monoclinic HfO2 (P21/c), Ru_Hf, charge +2, spin 1, about C1 symmetry, nucleus: O with 1 Ru at 1.91 Å and 2 Hf at 2.19 Å, 1.91 Å from the atom with the most spin; PBEsol on HSE06 geometries; isotropic ¹⁷O hyperfine coupling a -3.84 MHz; axial ¹⁷O hyperfine coupling b (A∥ = a + 2b) -12.7 MHz; quadrupole coupling eQVzz/h of ¹⁷O -5.65 MHz; net spin on the atom (in its Voronoi cell) 0.228 electrons
alpha-quartz SiO2, P_O, charge +1, spin 1, about C1 symmetry, nucleus: O with 2 Si at 1.62 to 1.63 Å, 2.87 Å from the atom with the most spin; DD-PBE0 on HSE06 geometries (remark: the ground state is unsure); isotropic ¹⁷O hyperfine coupling a -17.4 MHz; axial ¹⁷O hyperfine coupling b (A∥ = a + 2b) -3.70 MHz; quadrupole coupling eQVzz/h of ¹⁷O -5.05 MHz; net spin on the atom (in its Voronoi cell) 0.055 electrons
theta-Al2O3 (C2/m), nearest-neighbor V_Al–V_O pair, charge +1, spin 1, on the Al site with 4 O at a mean 1.77 Å and the O site with 3 Al at a mean 1.83 Å, about C1 symmetry, nucleus: O with 2 Al at 1.89 to 1.90 Å, with the most spin; PBEsol on HSE06 geometries; isotropic ¹⁷O hyperfine coupling a -14.7 MHz; axial ¹⁷O hyperfine coupling b (A∥ = a + 2b) -55.1 MHz; quadrupole coupling eQVzz/h of ¹⁷O -12.4 MHz; net spin on the atom (in its Voronoi cell) 0.763 electrons